First-principles data

According to CHGNet 0.3.0 (machine-learned potential), NiLiO$_{2}$ in P4/mmm, #123 (lattice fixed to that of LiTiO$_{2}$) has a B$_{0}$ of 100 GPa.
At the DFT-LDA level, GaNiAs in F-43m, #216 (remark: without LO-TO splitting) shows a maximum zone-center phonon frequency (no LO-TO splitting) of 205 1/cm.
At the PET-OMAD-S (machine-learned potential) level, ordered Hf$_{0.25}$Ti$_{0.75}$Si$_{2}$ in Amm2, #38 shows a B$_{0}$ of 132 GPa.
At the SCAN level, Ru$_{3}$IrO$_{8}$ in Cmmm, #65 shows a near-Fermi-level density of states (DOS, window half-width ≈ 0.4 eV) of 0.495 states/eV per atom.
At the RPBE level, a two-dimensional (2D) nanosheet of WTe$_{2}$ (-0.8% in-plane uniaxial strain perpendicular to the shortest lattice vector) shows an EA of 3.28 eV.
At the r2SCAN meta-GGA level, NiMn in Amm2, #38 (under uniaxial strain of +3% in the [010] direction) (remark: doubtful: the average over energy may be far from the value at the Fermi level itself, and can even change the other way) shows a near-Fermi-level density of states (DOS, window half-width ≈ 0.4 eV) of 0.788 states/eV per atom.
At the GGA-PBE level, Al$_{2}$CuCo in P4/mmm, #123 (under uniaxial strain of -1.5% in the [001] direction) shows a calculated E$_{gap}$ of 0.00 eV.
At the PET-OMat-S (machine-learned potential) level, CoNiRu$_{2}$ in R-3m, #166 (remark: without LO-TO splitting) shows a maximum zone-center phonon frequency (no LO-TO splitting) of 244 1/cm.